{"formula": "TiNi3Si4 (titanium nickel silicide)", "sg": "Pm", "case": "neutral Si vacancy (V_Si) (site 2 of 4), 32-site supercell, all Δμ = 0 relative to the elemental phases", "xc": "PBEsol", "E_form [eV]": 1.0}
{"formula": "MgTaIr2 intermetallic", "sg": "P4/mmm", "case": "neutral Ta antisite on the Ir site (Ta_Ir), 32-site supercell, all Δμ = 0 relative to the elemental phases", "xc": "SCAN", "remark": "doubtful: it includes the strain energy of another functional's geometry", "E_form [eV]": 2.2}
{"formula": "kononovite (NaMgSO4F)", "case": "neutral O vacancy (V_O) (site 1 of 2), 32-site supercell, all Δμ = 0 relative to the elemental phases", "xc": "LAK", "remark": "doubtful: it includes the strain energy of another functional's geometry", "E_form [eV]": 3.4}
{"formula": "In3Al3P4Sb2", "sg": "P1", "case": "neutral P vacancy (V_P) (site 3 of 4), 48-site supercell, all Δμ = 0 relative to the elemental phases", "xc": "LDA", "remark": "doubtful: it includes the strain energy of another functional's geometry", "E_form [eV]": 3.1}
{"formula": "Ca2LaAlN (calcium lanthanum aluminum nitride)", "sg": "P4/mmm", "case": "neutral Ca antisite on the La site (Ca_La), 30-site supercell, all Δμ = 0 relative to the elemental phases", "xc": "HSE06", "remark": "doubtful: it includes the strain energy of another functional's geometry", "E_form [eV]": 0.7}
{"formula": "TaCu2Al", "sg": "P4mm", "case": "neutral Al vacancy, 32-atom cell, from the pure elements", "xc": "r2SCAN", "E_form [eV]": 2.9}
{"formula": "Sr2Pd5P2 (strontium palladium phosphide)", "sg": "P4/mmm", "case": "neutral Sr vacancy (V_Sr) (16-fold site), 36-site supercell, all Δμ = 0 relative to the elemental phases", "xc": "r2SCAN", "remark": "doubtful", "E_form [eV]": 3.6}
{"formula": "Ag2Al intermetallic", "sg": "P-62m", "case": "neutral Al vacancy (V_Al) (site 2 of 2), supercell size: 27 atoms, chemical potential limit: Al-rich", "xc": "r²SCAN+SOC", "remark": "doubtful: it includes the strain energy of another functional's geometry", "E_form [eV]": 0.4}
{"formula": "PdAl5 intermetallic", "sg": "I4/mcm", "case": "neutral Al vacancy (V_Al) (10-fold site), supercell size: 48 atoms, chemical potential limit: Al-rich", "xc": "SevenNet-0 (machine-learned potential)", "E_form [eV]": 0.4}
{"formula": "Mg2CdZn3S6 (magnesium cadmium zinc sulfide)", "sg": "Cm", "case": "neutral S vacancy (V_S) (next to 1 Cd, 1 Mg and 2 Zn), 48-site supercell, all Δμ = 0 relative to the elemental phases", "xc": "r2SCAN", "E_form [eV]": 3.6}
{"formula": "CrNi2 intermetallic", "sg": "I4/mmm", "case": "neutral Ni antisite on the Cr site (Ni_Cr), supercell size: 27 atoms, chemical potential limit: Ni-rich", "xc": "r²SCAN+rVV10", "remark": "doubtful: it includes the strain energy of another functional's geometry", "E_form [eV]": 0.4}
{"formula": "Sr3AuSn3 intermetallic", "sg": "P-1", "case": "neutral interstitial He (He_i), 28-site supercell, all Δμ = 0 relative to the elemental phases", "xc": "r²SCAN+D3(BJ)", "E_form [eV]": 0.6}
{"formula": "Ti2Pd2InGa intermetallic", "sg": "P-6m2", "case": "neutral In vacancy (V_In), 36-site supercell, all Δμ = 0 relative to the elemental phases", "xc": "optB86b-vdW", "remark": "doubtful: it includes the strain energy of another functional's geometry", "E_form [eV]": 1.2}
{"formula": "ScCuIn intermetallic", "sg": "P63/mmc", "case": "neutral Sc interstitial (Sc_i), 36-site supercell, all Δμ = 0 relative to the elemental phases", "xc": "r2SCAN", "E_form [eV]": 1.3}
{"formula": "SrMg8Zn4 intermetallic", "sg": "I4/mmm", "case": "neutral Sr vacancy (V_Sr), 52-site supercell, all Δμ = 0 relative to the elemental phases", "xc": "r2SCAN", "E_form [eV]": 2.1}
{"formula": "Li2VF6", "sg": "P42/mnm", "case": "neutral Li interstitial, 36-atom cell, from the pure elements", "xc": "r²SCAN+rVV10", "remark": "doubtful: it includes the strain energy of another functional's geometry", "E_form [eV]": -3.2}
{"formula": "In2PSb", "sg": "P3m1", "case": "neutral Sb interstitial (Sb_i), 36-site supercell, all Δμ = 0 relative to the elemental phases", "xc": "PBEsol", "remark": "doubtful", "E_form [eV]": 1.5}
{"formula": "Ag3In4Sn intermetallic", "sg": "P3m1", "case": "neutral interstitial N (N_i), 32-site supercell, all Δμ = 0 relative to the elemental phases", "xc": "PBEsol", "E_form [eV]": 1.5}
{"formula": "MgAg2SiS4", "sg": "I-42m", "case": "neutral Mg antisite on the Si site (Mg_Si), 32-site supercell, all Δμ = 0 relative to the elemental phases", "xc": "PBEsol", "remark": "doubtful", "E_form [eV]": 1.0}
{"formula": "Y2Ir4CuP3", "sg": "P-4m2", "case": "neutral Cu vacancy, 40-atom cell, from the pure elements", "xc": "PET-MAD-S 1.6 (machine-learned potential)", "E_form [eV]": -0.5}
{"formula": "In5AlP3Sb3", "sg": "Cm", "case": "neutral P vacancy (site 2 of 3), 36-atom cell, from the pure elements", "xc": "optPBE-vdW", "remark": "doubtful: it includes the strain energy of another functional's geometry", "E_form [eV]": 1.5}
{"formula": "Sc4CN", "sg": "P2/m", "case": "neutral N interstitial (N_i), 24-site supercell, all Δμ = 0 relative to the elemental phases", "xc": "vdW-DF2", "remark": "doubtful: it includes the strain energy of another functional's geometry", "E_form [eV]": -3.1}
{"formula": "TiVAl2 intermetallic", "sg": "P4/mmm", "case": "neutral Al vacancy (Vac_Al), 36-site supercell, all Δμ = 0 relative to the elemental phases", "xc": "rev-vdW-DF2", "remark": "doubtful: it includes the strain energy of another functional's geometry", "E_form [eV]": 2.8}
{"formula": "Ru3CoRh2Al6 intermetallic", "sg": "Cmmm", "case": "neutral Al vacancy (V_Al) (14-fold site), 36-site supercell, all Δμ = 0 relative to the elemental phases", "xc": "r²SCAN+rVV10", "remark": "doubtful: it includes the strain energy of another functional's geometry", "E_form [eV]": 4.5}